First-principles data

## amorphous indium gallium zinc oxide with an atomic ratio of In:Ga:Zn = 10:1:1, In atom (bonded to 5 O; to 6 O without the defect; 2.81 Å from the defect) at an O vacancy holding two H (charge +2; as one H on metal and a hydroxyl; the missing O was bonded to 3 In and 1 Ga; nearest metals Ga at 1.8 Å, In at 2.2 Å, In at 2.5 Å, In at 2.8 Å and In at 3.6 Å)
DFT-r2SCAN results
remark: such values missed their lab check, which had only other elements; a learned potential made the glass; includes a lasting rearrangement of the glass
quadrupole coupling constant C_Q of ¹¹⁵In: 264 MHz
η$_{Q}$: 0.65

## amorphous indium gallium zinc oxide with an atomic ratio of In:Ga:Zn = 4:1:1, In atom (bonded to 6 O at 2.07 to 2.41 Å), melt-quench model no. 6, without defects
LAK on r2SCAN geometries results
remark: such values missed their lab check, which had only other elements; a learned potential made the glass; the sign means little, as η is near 1
quadrupole coupling constant C_Q of ¹¹⁵In: -254 MHz

## amorphous indium zinc oxide with an atomic In:Zn ratio of 5:1, In atom (bonded to 5 O at 2.09 to 2.22 Å), melt-quench model no. 3, without defects
r2SCAN with semicore states results
remark: such values missed their lab check, which had only other elements; a learned potential made the glass
quadrupole coupling constant C_Q of ¹¹⁵In: 269 MHz

## amorphous indium gallium zinc oxide with an atomic ratio of In:Ga:Zn = 2:3:1, In atom (bonded to 5 O and 1 H; to 6 O without the defect; 2.14 Å from the defect) at an O vacancy holding two H (charge 0; as two H on metals; the missing O was bonded to 2 In and 2 Ga; nearest metals Ga at 2.2 Å, In at 2.3 Å, In at 2.4 Å, Ga at 2.5 Å and In at 3.4 Å)
LAK on r2SCAN geometries results
remark: such values missed their lab check, which had only other elements; a learned potential made the glass
quadrupole coupling constant C_Q of ¹¹⁵In: 158 MHz

## amorphous indium gallium oxide with an atomic In:Ga ratio of 1:2, In atom (bonded to 5 O and 1 H; to 6 O without the defect; 1.98 Å from the defect) at an O vacancy holding two H (charge +2; as one H on metal and a hydroxyl; the missing O was bonded to 1 In and 2 Ga; nearest metals Ga at 1.9 Å, In at 2.2 Å, Ga at 2.5 Å, Ga at 2.8 Å and Ga at 3.6 Å)
LAK on r2SCAN geometries results
remark: such values missed their lab check, which had only other elements; a learned potential made the glass
quadrupole coupling constant C_Q of ¹¹⁵In: -126 MHz

## amorphous phase of InGaZnO$_{4}$ (3 K/ps quench), In atom (with a share of the trapped electrons; neighbours O at 2.14, 2.22 and 2.29 Å; nearest metal In at 2.98 Å; 1.41 Å from the defect) at an O vacancy (charge 0; the missing O was bonded to 2 In and 1 Ga; nearest metals In at 1.4 Å, In at 2.3 Å, Ga at 2.4 Å, In at 3.1 Å and Zn at 3.2 Å)
LAK on r2SCAN geometries results
remark: such values missed their lab check, which had only other elements; a learned potential made the glass
quadrupole coupling constant C_Q of ¹¹⁵In: 319 MHz
η$_{Q}$: 0.40

## amorphous In-Zn oxide (In:Zn = 1:1), In atom (bonded to 6 O; to 5 O without the defect; 2.49 Å from the defect) at interstitial H (charge -1; as a hydroxyl; nearest metals Zn at 2.3 Å, In at 2.5 Å, Zn at 2.5 Å, Zn at 2.7 Å and In at 3.0 Å)
LAK on r2SCAN geometries results
remark: such values missed their lab check, which had only other elements; a learned potential made the glass; it may ionize in a larger cell; metals trap two of the electrons, and in HSE06 such forms are almost never as stable as charge +1; includes a lasting rearrangement of the glass
quadrupole coupling constant C_Q of ¹¹⁵In: 82 MHz

## amorphous indium gallium oxide with an atomic In:Ga ratio of 1:1, In atom (bonded to 5 O at 2.06 to 2.23 Å), melt-quench model no. 6, without defects
LAK on r2SCAN geometries results
remark: such values missed their lab check, which had only other elements; a learned potential made the glass
quadrupole coupling constant C_Q of ¹¹⁵In: 347 MHz

## amorphous indium gallium oxide with an atomic In:Ga ratio of 1:5, In atom (bonded to 5 O at 2.01 to 2.23 Å), melt-quench model no. 5, without defects
LAK on r2SCAN geometries results
remark: such values missed their lab check, which had only other elements; a learned potential made the glass
quadrupole coupling constant C_Q of ¹¹⁵In: -270 MHz

## amorphous indium gallium oxide with an atomic In:Ga ratio of 2:1, In atom (bonded to 5 O; to 6 O without the defect; 2.40 Å from the defect) at an O vacancy holding one H (charge +1; as H on metal; the missing O was bonded to 2 In and 1 Ga; nearest metals Ga at 1.9 Å, In at 2.1 Å, In at 2.4 Å, Ga at 3.0 Å and In at 3.1 Å)
DFT-r2SCAN results
remark: such values missed their lab check, which had only other elements; a learned potential made the glass
quadrupole coupling constant C_Q of ¹¹⁵In: -209 MHz
η$_{Q}$: 0.73

## amorphous indium gallium oxide with an atomic In:Ga ratio of 3:1, In atom (bonded to 5 O; to 6 O without the defect; 3.32 Å from the defect) at an O vacancy holding two H (charge 0; as two H on metals; the missing O was bonded to 3 In and 1 Ga; nearest metals In at 2.1 Å, Ga at 2.2 Å, In at 2.3 Å, In at 2.4 Å and In at 3.3 Å)
HSE06 on r2SCAN geometries results
remark: such values missed their lab check, which had only other elements; a learned potential made the glass; the sign means little, as η is near 1
quadrupole coupling constant C_Q of ¹¹⁵In: 202 MHz

## amorphous indium gallium zinc oxide with an atomic ratio of In:Ga:Zn = 3:1:1, In atom (bonded to 6 O at 2.08 to 2.32 Å) (the 2nd highest in coupling of 3 such), melt-quench model no. 5, without defects
r2SCAN with semicore states results
remark: such values missed their lab check, which had only other elements; a learned potential made the glass
quadrupole coupling constant C_Q of ¹¹⁵In: -222 MHz

## amorphous indium gallium zinc oxide with an atomic ratio of In:Ga:Zn = 3:1:2, In atom (bonded to 5 O; to 6 O without the defect; 3.13 Å from the defect) at an O vacancy with one H 2.8 Å away (charge -1; as H on metal; the missing O was bonded to 1 In, 1 Ga and 2 Zn; the metals nearest to the vacant site are Ga at 1.5 Å, In at 1.8 Å, Zn at 2.7 Å, Zn at 2.9 Å and Zn at 3.0 Å)
LAK on r2SCAN geometries results
remark: such values missed their lab check, which had only other elements; a learned potential made the glass; it may ionize in a larger cell; metals trap two of the electrons, and in HSE06 such forms are almost never as stable as charge +1
quadrupole coupling constant C_Q of ¹¹⁵In: -429 MHz

## amorphous indium gallium zinc oxide with an atomic ratio of In:Ga:Zn = 2:1:1, In atom (with a share of the trapped electrons; neighbours O at 2.12, 2.12, 2.22 and 2.51 Å; nearest metal In at 2.89 Å; 4.39 Å from the defect) at interstitial H (charge -1; as a hydroxyl; nearest metals Zn at 2.6 Å, In at 2.7 Å, In at 3.0 Å, In at 3.1 Å and In at 3.1 Å)
DFT-r2SCAN results
remark: such values missed their lab check, which had only other elements; a learned potential made the glass; metals trap two of the electrons, and in HSE06 such forms are almost never as stable as charge +1; includes a lasting rearrangement of the glass
quadrupole coupling constant C_Q of ¹¹⁵In: -246 MHz
η$_{Q}$: 0.83

## amorphous indium zinc oxide with an atomic In:Zn ratio of 2:1, In atom (bonded to 5 O; 3.64 Å from the defect) at an O vacancy holding two H (charge +2; as one H on metal and a hydroxyl; the missing O was bonded to 2 In and 2 Zn; nearest metals Zn at 2.2 Å, In at 2.2 Å, Zn at 2.3 Å, In at 2.6 Å and In at 2.9 Å)
LAK on r2SCAN geometries results
remark: such values missed their lab check, which had only other elements; a learned potential made the glass; includes a lasting rearrangement of the glass
quadrupole coupling constant C_Q of ¹¹⁵In: -235 MHz

## amorphous indium gallium zinc oxide with an atomic ratio of In:Ga:Zn = 3:2:1, In atom (bonded to 5 O; 2.78 Å from the defect) at interstitial H (charge -1; as H on metal; nearest metals Ga at 1.6 Å, In at 2.3 Å, Zn at 2.7 Å, In at 2.8 Å and In at 3.3 Å)
LAK on r2SCAN geometries results
remark: such values missed their lab check, which had only other elements; a learned potential made the glass; usually not the lowest form at this charge
quadrupole coupling constant C_Q of ¹¹⁵In: 185 MHz

## amorphous indium gallium zinc oxide with an atomic ratio of In:Ga:Zn = 5:1:3, In atom (bonded to 6 O; 2.33 Å from the defect) at interstitial H (charge -1; as a hydroxyl; nearest metals In at 2.3 Å, Zn at 2.5 Å, In at 2.5 Å, In at 2.7 Å and Zn at 3.0 Å)
HSE06 on r2SCAN geometries results
remark: such values missed their lab check, which had only other elements; a learned potential made the glass; metals trap two of the electrons, and in HSE06 such forms are almost never as stable as charge +1; includes a lasting rearrangement of the glass
quadrupole coupling constant C_Q of ¹¹⁵In: 216 MHz

## In$_{2}$O$_{3}$ with an amorphous structure, In atom (bonded to 6 O at 2.08 to 2.27 Å), melt-quench model no. 5, without defects
r2SCAN with semicore states results
remark: such values missed their lab check, which had only other elements; a learned potential made the glass
quadrupole coupling constant C_Q of ¹¹⁵In: -209 MHz

## amorphous In-Ga-Zn oxide (In:Ga:Zn = 5:1:6), In atom (bonded to 5 O; 3.78 Å from the defect) at an O vacancy holding one H (charge -1; as H on metal; the missing O was bonded to 2 In and 2 Zn; nearest metals Zn at 2.0 Å, In at 2.0 Å, Zn at 2.2 Å, In at 2.4 Å and Zn at 3.1 Å)
DFT-r2SCAN results
remark: such values missed their lab check, which had only other elements; a learned potential made the glass; it may ionize in a larger cell; metals trap two of the electrons, and in HSE06 such forms are almost never as stable as charge +1; the sign means little, as η is near 1
quadrupole coupling constant C_Q of ¹¹⁵In: -265 MHz
η$_{Q}$: 0.99

## amorphous indium zinc oxide with an atomic In:Zn ratio of 1:2, In atom (bonded to 6 O; 3.78 Å from the defect) at an O vacancy holding one H (charge -1; as H on metal; the missing O was bonded to 2 In and 2 Zn; nearest metals Zn at 1.9 Å, In at 2.1 Å, Zn at 2.4 Å, In at 2.5 Å and Zn at 2.9 Å)
HSE06 on r2SCAN geometries results
remark: such values missed their lab check, which had only other elements; a learned potential made the glass; it may ionize in a larger cell; metals trap two of the electrons, and in HSE06 such forms are almost never as stable as charge +1; includes a lasting rearrangement of the glass; the sign means little, as η is near 1
quadrupole coupling constant C_Q of ¹¹⁵In: 106 MHz